We ran transition-state theory on ωB97M-V//r2SCAN+rVV10 (no better than guessing on published processes) on the initial uptake of SiH3(NSi2H6) with no inhibitor on H-terminated Si(100)-(2×1) (one H per dimer atom) vs. a-SiO₂ (4.1 OH/nm²) (precursor pressure of 10 Pa) (remark: r2SCAN+rVV10 missed its lab check on sticking probabilities; first steps on ideal surfaces, not a film's selectivity; one patch of a glass that a learned potential made; the slab has a lower form; this approach missed its lab check on selectivity) and found that its log10 of the uptake rate on H-terminated Si over that on SiO2 (150 °C) is -15.2, its log10 of the uptake rate on H-terminated Si over that on SiO2 (250 °C) is -12.3 and its log10 of the uptake rate on H-terminated Si over that on SiO2 (350 °C) is -10.3.